DFT results

Task: estimate the RPBE//rev-vdW-DF2 result for Al(C2H5)3* → Al(C2H5)2* + C2H5* on Cl-precovered (5.9 nm⁻²) Al/Rh-terminated RhAl(110) (simulation cell of 1.01 nm² in the surface plane) (remark: the layer rearranges into a higher form than its reference, and a lower one may exist; it may split as it lands; the saddle has no imaginary mode on a rigid slab; the reactant is unbound in this method, so this means little).
Answer: activation barrier from the adsorbed reactant 0.22 eV